[DFT-LDA] perovskite-type KTaO3 in which niobium replaces 2 of the tantalum atoms in 8 formula units, single stress-free SQS, space group P4mm, pseudocubic axes a ≤ b ≤ c, single-domain response at 0 K and constant strain (remark: the same calculation in r2SCAN+rVV10 missed its lab check; a very soft mode makes the permittivity uncertain along one axis; functionals disagree over twofold along one direction; functionals disagree on how polar it is; the cell is polar, so this may be a frozen ferroelectric's response; the soft mode is very sensitive to the pseudopotentials): average total (electronic + ionic) dielectric constant = 510, zero-frequency relative permittivity along a = 700, b-axis static dielectric constant = 700, static εr along c = 144
[DFT (PBEsol)] Sr,Ta-codoped polar orthorhombic HfO2 (Pca2₁) with 6.25% Sr and 12.5% Ta on the cation sites, unstressed, disorder represented by a single Hf26Ta4Sr2O64 quasirandom cell: mean static dielectric constant at fixed strain = 25.3, clamped static relative permittivity along a (long axis) = 21.6, εb at fixed strain (static) = 29.3, polar-axis (c) static dielectric constant, strain-clamped = 25.1
[r2SCAN+rVV10] dual cation-doped m-Hf0.5Zr0.5O2 (P21/c) with La on 6.25% and Y on 6.25% of cation sites and charge-compensating vacancies on 3.12% of O sites, unstressed, disorder represented by a single Hf14Zr14La2Y2O62 quasirandom cell: mean static dielectric constant at fixed strain = 19.5, lowest principal static κ at fixed strain = 16.7, intermediate principal static dielectric constant (strain-clamped) = 20.4, highest principal component of the static clamped-strain permittivity = 21.4
[r2SCAN+rVV10 with PBEsol's Born charges and ε∞] perovskite CaTiO3 with 1 Bi for Ca and 1 Na for Ca in 8 formula units, lowest arrangement found, stress-free, space group Pm, pseudocubic axes a ≤ b ≤ c, single domain at 0 K and fixed strain (remark: this method missed its lab check; the perovskite cell's tilts and polarity may come from its cation order; the cell is polar, so this may be a frozen ferroelectric's response; r2SCAN+rVV10 overestimates undoped CaTiO3's permittivity): average total (electronic + ionic) dielectric constant = 250, zero-frequency relative permittivity along a = 305, b-axis static dielectric constant = 325, static εr along c = 120
[DFT (PBEsol)] monoclinic HfO2, space group P21/c, with La on 3.12% and P on 3.12% of cation sites, unstressed, disorder represented by a single Hf30LaPO64 quasirandom cell: mean static dielectric constant at fixed strain = 18.6, lowest principal static κ at fixed strain = 15.8, intermediate principal static dielectric constant (strain-clamped) = 19.0, highest principal component of the static clamped-strain permittivity = 21.1
[DFT (PBEsol)] Ruddlesden-Popper Sr4Ti3O10 with 2 La for Sr and 2 Na for Sr in 2 formula units, lowest arrangement found, stress-free, space group Pc, the ideal Ruddlesden-Popper cell's axes a ≤ b, single domain at 0 K and fixed strain (remark: the same calculation in r2SCAN+rVV10 missed its lab check; the Ruddlesden-Popper cell can't hold tilts that may lower it; the cell is polar, so this may be a frozen ferroelectric's response; its symmetry isn't settled): average total (electronic + ionic) dielectric constant = 93.1, zero-frequency relative permittivity along a = 129, b-axis static dielectric constant = 129, static εr along c = 21.7
[HSE06 hybrid DFT] Hf0.5Zr0.5O2:K (6.25 cat%) in the monoclinic P21/c phase with compensating V_O on 4.69% of sites, unstressed, disorder represented by a single Hf15Zr15K2O61 quasirandom cell: mean static dielectric constant at fixed strain = 17.9, lowest principal static κ at fixed strain = 15.6, intermediate principal static dielectric constant (strain-clamped) = 18.9, highest principal component of the static clamped-strain permittivity = 19.1
[DFT (PBEsol)] (Sc_Mg)_2(Li_Mg)_2 in rock-salt MgO, 16-f.u. cell, lowest-energy arrangement found, stress-free relaxation, SG C2/m, pseudocubic axes chosen so a ≤ b ≤ c, single domain at 0 K with strain fixed (remark: the same calculation in r2SCAN+rVV10 missed its lab check; r2SCAN+rVV10 misses the rise in permittivity seen in real (Be,Mg)O films): average total (electronic + ionic) dielectric constant = 12.6, zero-frequency relative permittivity along a = 12.1, b-axis static dielectric constant = 12.9, static εr along c = 12.9
[DFT (PBEsol)] a (110) superlattice of perovskite SrTiO3 and CaTiO3, 1 and 3 cation planes in turn, stress-free, space group Pcc2, pseudocubic axes a ≤ b, single domain at 0 K and fixed strain (remark: the same calculation in r2SCAN+rVV10 missed its lab check; the cell is polar, so this may be a frozen ferroelectric's response; omits the quantum motion that keeps real SrTiO3 non-polar): average total (electronic + ionic) dielectric constant = 142, static εr normal to the layers = 188, zero-frequency relative permittivity along a = 190, b-axis static dielectric constant = 190, static εr along c = 44.5
[r2SCAN meta-GGA] polar orthorhombic (Pca21) HfO2 with N on 1.56% of the anion sites and H on 1.56% of the anion sites, Hf32O62NH supercell, zero stress: mean static dielectric constant at fixed strain = 21.6, clamped static relative permittivity along a (long axis) = 19.4, εb at fixed strain (static) = 23.0, polar-axis (c) static dielectric constant, strain-clamped = 22.4
[HSE06 hybrid DFT] monoclinic (P21/c) Hf0.25Zr0.75O2 with Si on 6.25% of the cation sites, stress-free, one quasi-random Zr23Hf7Si2O64 cell: mean static dielectric constant at fixed strain = 18.0, lowest principal static κ at fixed strain = 15.6, intermediate principal static dielectric constant (strain-clamped) = 18.3, highest principal component of the static clamped-strain permittivity = 20.2
[DFT-LDA] monoclinic (P21/c) HfO2 with Ca on 6.25% of the cation sites and W on 6.25% of the cation sites, stress-free, one quasi-random Hf28Ca2W2O64 cell: mean static dielectric constant at fixed strain = 18.5, lowest principal static κ at fixed strain = 15.1, intermediate principal static dielectric constant (strain-clamped) = 19.5, highest principal component of the static clamped-strain permittivity = 21.1
[r2SCAN meta-GGA] monoclinic Hf0.5Zr0.5O2, space group P21/c, with Zn on 3.12% and W on 3.12% of cation sites, unstressed, disorder represented by a single Hf15Zr15ZnWO64 quasirandom cell: mean static dielectric constant at fixed strain = 19.7, lowest principal static κ at fixed strain = 16.3, intermediate principal static dielectric constant (strain-clamped) = 20.6, highest principal component of the static clamped-strain permittivity = 22.3
[DFT (PBEsol)] perovskite CaTiO3 with 1 In for Ti and 1 Ta for Ti in 8 formula units, lowest arrangement found, stress-free, space group P1, pseudocubic axes a ≤ b ≤ c, single domain at 0 K and fixed strain (remark: the same calculation in r2SCAN+rVV10 missed its lab check; the cell is polar, so this may be a frozen ferroelectric's response; r2SCAN+rVV10 overestimates undoped CaTiO3's permittivity): average total (electronic + ionic) dielectric constant = 118, zero-frequency relative permittivity along a = 164, b-axis static dielectric constant = 92.3, static εr along c = 96.8
[HSE06 hybrid DFT] tetragonal polymorph of HfO2 (P42/nmc) with 3.12% of its cation sites taken by Y and 3.12% by P, unstressed, disorder represented by a single Hf30YPO64 quasirandom cell (remark: the same calculation in r2SCAN+rVV10 missed its lab check; the tetragonal cell is distorted, and is tetragonal only on average; the cell is held, and may deform if free): mean static dielectric constant at fixed strain = 35.1, lowest principal static κ at fixed strain = 21.8, intermediate principal static dielectric constant (strain-clamped) = 33.8, highest principal component of the static clamped-strain permittivity = 49.8
[DFT (PBEsol)] polar orthorhombic (Pca21) HfO2 with La on 12.5% of the cation sites and compensating vacancies on 3.12% of the O sites, with the dopants filling adjacent cation planes in turn, normal to the polar phase's c axis, stress-free, Hf28La4O62 cell (remark: the polar phase is strongly distorted): mean static dielectric constant at fixed strain = 24.2, clamped static relative permittivity along a (long axis) = 23.3, εb at fixed strain (static) = 24.9, polar-axis (c) static dielectric constant, strain-clamped = 24.4
[DFT-LDA] anatase-phase TiO2 in which 1 In and 1 Ta replace Ti atoms in a cell of 16 formula units, best (lowest-energy) configuration found, stress-free, Pmm2, ideal anatase a- and b-axes with a ≤ b, single domain at 0 K, constant-strain (clamped) (remark: the same calculation in r2SCAN+rVV10 missed its lab check; functionals disagree on whether it's polar): average total (electronic + ionic) dielectric constant = 63.2, zero-frequency relative permittivity along a = 108, b-axis static dielectric constant = 57.2, static εr along c = 24.3
[DFT (PBEsol)] Pca2₁ HfO2 with 6.25% Ag on cation sites, compensated by vacancies on 4.69% of O sites, unstressed, disorder represented by a single Hf30Ag2O61 quasirandom cell: mean static dielectric constant at fixed strain = 23.3, clamped static relative permittivity along a (long axis) = 20.7, εb at fixed strain (static) = 23.6, polar-axis (c) static dielectric constant, strain-clamped = 25.6
[DFT-LDA] perovskite CaTiO3 with 4 Na for Ca and 4 Nb for Ti in 8 formula units, one quasi-random cell, stress-free, space group P1, pseudocubic axes a ≤ b ≤ c, single domain at 0 K and fixed strain (remark: the same calculation in r2SCAN+rVV10 missed its lab check; the perovskite cell's tilts and polarity may come from its cation order; the cell is polar, so this may be a frozen ferroelectric's response; r2SCAN+rVV10 overestimates undoped CaTiO3's permittivity): average total (electronic + ionic) dielectric constant = 135, zero-frequency relative permittivity along a = 159, b-axis static dielectric constant = 154, static εr along c = 92.7
[DFT-LDA] C-doped monoclinic HfO2 (P21/c) with C on 3.12% of anion sites and charge-compensating vacancies on 3.12% of O sites, Hf32C2O60 supercell, zero stress: mean static dielectric constant at fixed strain = 17.3, lowest principal static κ at fixed strain = 15.0, intermediate principal static dielectric constant (strain-clamped) = 18.2, highest principal component of the static clamped-strain permittivity = 18.8
[r2SCAN+rVV10] monoclinic HfO2, space group P21/c, with Sc on 6.25% and Mo on 3.12% of cation sites, unstressed, disorder represented by a single Hf29Sc2MoO64 quasirandom cell: mean static dielectric constant at fixed strain = 18.1, lowest principal static κ at fixed strain = 14.5, intermediate principal static dielectric constant (strain-clamped) = 18.9, highest principal component of the static clamped-strain permittivity = 20.8
[r2SCAN meta-GGA] polar orthorhombic (Pca21) ZrO2 with Sr on 3.12% of the cation sites, compensating vacancies on 1.56% of the O sites and uncompensated vacancies on 1.56% of the O sites, stress-free, one quasi-random Zr31SrO62 cell (remark: not checked against measurements): mean static dielectric constant at fixed strain = 26.3, average high-frequency dielectric constant ε∞ = 5.16, clamped static relative permittivity along a (long axis) = 22.2, εb at fixed strain (static) = 27.6, polar-axis (c) static dielectric constant, strain-clamped = 29.1
[DFT (PBEsol)] Pca21 HfO2 with Se replacing 6.25% of the anions, Hf32O60Se4 supercell, zero stress: mean static dielectric constant at fixed strain = 25.7, clamped static relative permittivity along a (long axis) = 25.1, εb at fixed strain (static) = 25.9, polar-axis (c) static dielectric constant, strain-clamped = 26.2
[r2SCAN+rVV10 with PBEsol's Born charges and ε∞] GdScO3 with the perovskite structure, biaxially strained (110) film, ε = -2%, Pnma structure, apc ≤ bpc, single domain, clamped (constant strain), T = 0 K (remark: not checked against measurements): average total (electronic + ionic) dielectric constant = 24.4, out-of-plane static κ = 21.8, zero-frequency relative permittivity along a = 23.9, b-axis static dielectric constant = 23.9, static εr along c = 25.4